Q: What does N12 give for a Mo substitutional on Zn (Mo_Zn) in wurtzite zinc monoxide in No. 186 (substitution level 1/18) (remark: doubtful: it includes the strain energy of another functional's geometry)?
A: The substitutional energy is 3.70 eV.

Task: estimate the DFT-PBEsol result for a P substitutional on S (P_S) (next to 4 Zn) in trigonal MgZn5S3Te3 in No. 156 (substitution level 1/9).
Answer: substitutional energy 1.70 eV

Task: estimate the mBEEF result for an Al substitutional on Ge (Al_Ge) (6-fold site) in rhombohedral BaGe7P12 in No. 148 (substitution level 1/14) (remark: doubtful: it includes the strain energy of another functional's geometry).
Answer: substitutional energy -0.79 eV

Q: What does DFT-r2SCAN give for a Ni substitutional on Cu (Ni_Cu) in tetragonal La3Cu4Al4 in No. 121 (substitution level 1/12)?
A: The substitutional energy is -0.21 eV.

Task: estimate the DFT-PBEsol result for a Zn substitutional on Ga (Zn_Ga) (site 3 of 4) in orthorhombic Ga7AlSb8 in No. 38 (substitution level 1/14) (remark: doubtful).
Answer: substitutional energy 0.26 eV

Q: What does DFT-r2SCAN give for In substituting for Mg in Ca4MgAg5 in P4/mmm (1 in 4)?
A: The substitutional energy is -0.02 eV.

Q: What does DFT-HSE06 give for Pb at a substitutional site (Pb_Al) in tetragonal aluminium in No. 139 (substitution level 1/36)?
A: The substitutional energy is 1.53 eV.

Q: What does DFT (LDA) give for a Pb substitutional on Ga (Pb_Ga) in monoclinic In2GaSe3 in No. 12 (substitution level 1/6) (remark: doubtful: it includes the strain energy of another functional's geometry)?
A: The substitutional energy is 0.90 eV.

Task: estimate the r²SCAN+rVV10 result for Mn at a substitutional site (Mn_Ti) (11-fold site) in hexagonal titanium in No. 191 (substitution level 1/36).
Answer: substitutional energy 0.53 eV

Task: estimate the SevenNet-0 (machine-learned potential) result for a Cl substitutional on S (Cl_S) (site 2 of 2) in triclinic ZnIn2S2Se2 in No. 1 (substitution level 1/10).
Answer: substitutional energy -0.60 eV

Task: estimate the rVV10 result for a Co substitutional on Ni (Co_Ni) in monoclinic FeNiSe4 in No. 12 (substitution level 1/6).
Answer: substitutional energy -0.04 eV

Q: What does optPBE-vdW give for Ag substituting for Rh (11-fold site) in ScRh6P4 in P-6 (1 in 18) (remark: doubtful: it includes the strain energy of another functional's geometry)?
A: The substitutional energy is 1.76 eV.

Task: estimate the r²SCAN+rVV10 result for a Sn substitutional on Sb (Sn_Sb) in cubic Ti3Sb (substitution level 1/8) (remark: doubtful: it includes the strain energy of another functional's geometry).
Answer: substitutional energy 0.39 eV

Task: estimate the DFT-HSE06 result for Ir substituting for Ru in filled skutterudite LaRu4As12 in Im-3 (1 in 8) (remark: doubtful: it includes the strain energy of another functional's geometry).
Answer: substitutional energy -0.99 eV

Q: What does DFT-HSE06 give for Sr substituting for Ca (13-fold site) in Ca4In2O in I41/amd (1 in 16)?
A: The substitutional energy is 0.33 eV.

Q: What does DFT-HSE06 give for a Ca substitutional on Na (Ca_Na) in α-sodium monouranate (substitution level 1/8)?
A: The substitutional energy is -1.99 eV.